DFT-PBE run on Y2TaNbO8 in P1, 1 + 1 superlattice finished: average bond length from Ta to its 7 closest atoms = 2.081 Å
DFT-PBEsol run on ScTaAlAs in Pm finished: average bond length from Ta to its 7 closest atoms = 2.754 Å